Simulation summary

formula; symmetry; theory; result
β-potassium carbonate; C2/c, monoclinic; hybrid DFT (HSE06); calculated direct band gap 5.79 eV
NaMn2CuAs2; I4_1md, tetragonal; hybrid DFT (HSE06); "calculated direct band gap 1.54 eV; density 4.81 g/cc"